DFT results

crystal  symmetry  system  method  remark  energy of formation [eV]
Sn4GeTe5  C2/m  V_Sn^0 defect (site 2 of 2), 30-atom cell, chemical potentials of the pure elements  N12  doubtful: it includes the strain energy of another functional's geometry  0.4